DFT (r2SCAN) gives dimolybdenum carbide (Pbcn, orthorhombic) (ζ-Fe2N-type structure, axes a < c < b, in shear on (100) along [001], other stresses relaxed) a volume change (at 17.5% shear strain) of 1.2 %, a volume change (at 19.2% shear strain) of 1.5 % and a volume change (at 21% shear strain) of 1.7 %. DFT (r2SCAN) predicts that cobalt aluminide (Pm3̄m, cubic) (under a constant hydrostatic pressure of 4 GPa, in tension along [100], other stresses relaxed, stress and strain counted from the hydrostatic state) (remark: run without spin, though a magnetic state lies lower at the highest stress) has a volume change (at 1% tensile strain) of 0.4 %, a volume change (at 2.5% tensile strain) of 1.1 %, a volume change (at 5% tensile strain) of 2.0 %, a volume change (at 7.5% tensile strain) of 2.9 %, a volume change (at 10% tensile strain) of 3.7 % and a volume change (at 12.5% tensile strain) of 4.6 %. DFT (r2SCAN) predicts that Rh (Fm-3m) (in shear on (001) along [110], other stresses relaxed) has a volume change (at 1.4% shear strain) of 0.0 %, a volume change (at 3.5% shear strain) of 0.1 %, a volume change (at 7% shear strain) of 0.5 % and a volume change (at 10.5% shear strain) of 1.1 %. DFT (r2SCAN) gives silicon carbide (F4̄3m, cubic) (under a constant hydrostatic pressure of 4 GPa, in tension along [100], other stresses relaxed, stress and strain counted from the hydrostatic state) a volume change (at 15% tensile strain) of 9.7 %, a volume change (at 17.5% tensile strain) of 11.8 %, a volume change (at 20% tensile strain) of 13.8 %, a volume change (at 22.5% tensile strain) of 16.2 %, a volume change (at 25% tensile strain) of 18.8 % and a volume change (at 27.5% tensile strain) of 21.5 %. DFT-PBEsol gives cobalt (P6₃/mmc, hexagonal) (under a constant hydrostatic pressure of 8 GPa, in shear on (0001) along [1-100], other stresses relaxed, stress and strain counted from the hydrostatic state) a volume change (at 14% shear strain) of 0.9 %. DFT (r2SCAN) predicts that ruthenium monosilicide (Pm3̄m, cubic) (in compression along [100], other stresses relaxed) has a volume change (at 0.8% compressive strain) of -0.5 %, a volume change (at 2% compressive strain) of -1.2 %, a volume change (at 4% compressive strain) of -2.3 %, a volume change (at 6% compressive strain) of -3.4 %, a volume change (at 8% compressive strain) of -4.5 % and a volume change (at 10% compressive strain) of -5.4 %. DFT (r2SCAN) predicts that an ordered alloy with Mg on 1 of 16 Mo sites in Mo (Im-3m) (neutral Mo15Mg cell of symmetry Pm-3m, in tension along [100], other stresses relaxed) has a volume change (at 13.6% tensile strain) of 5.2 %, a volume change (at 15% tensile strain) of 5.5 % and a volume change (at 17.5% tensile strain) of 5.7 %. DFT (r2SCAN) gives dititanium nitride (P4₂/mnm, tetragonal) (anti-rutile-type structure, in tension along [100], other stresses relaxed) a volume change (at 1% tensile strain) of 0.3 %, a volume change (at 2.5% tensile strain) of 0.6 %, a volume change (at 5% tensile strain) of 1.4 %, a volume change (at 7.5% tensile strain) of 2.3 %, a volume change (at 10% tensile strain) of 3.3 % and a volume change (at 12.5% tensile strain) of 4.5 %. DFT (r2SCAN) gives ZnO (P63mc) (wurtzite structure, in hydrostatic tension) a volume change (at 10.2% mean linear strain) of 34.0 %. DFT (r2SCAN) predicts that niobium trialuminide (I4/mmm, tetragonal) (D022 structure, in biaxial tension in (100), equal strains in the plane, free along its normal) (remark: past the first instability in r2SCAN) has a volume change (at 10% biaxial strain) of 13.2 %, a volume change (at 11% biaxial strain) of 14.1 %, a volume change (at 12% biaxial strain) of 14.4 % and a volume change (at 14% biaxial strain) of 6.8 %. DFT (r2SCAN) predicts that disilicon dinitride oxide (Cmc2₁, orthorhombic) (sinoite structure, axes c < b < a, in tension along [100], other stresses relaxed) (remark: past the first instability in r2SCAN) has a volume change (at 30% tensile strain) of 12.5 %, a volume change (at 31.7% tensile strain) of 12.3 %, a volume change (at 32.5% tensile strain) of 11.9 % and a volume change (at 33.1% tensile strain) of 11.1 %. DFT (r2SCAN) gives trimolybdenum silicide (Pm3̄n, cubic) (Cr3Si-type structure, in tension along [110], other stresses relaxed) (remark: past the first instability in r2SCAN) a volume change (at 20% tensile strain) of 8.4 %, a volume change (at 22.5% tensile strain) of 9.4 %, a volume change (at 25% tensile strain) of 10.4 %, a volume change (at 27.5% tensile strain) of 11.4 %, a volume change (at 30% tensile strain) of 12.4 % and a volume change (at 32.5% tensile strain) of 13.4 %.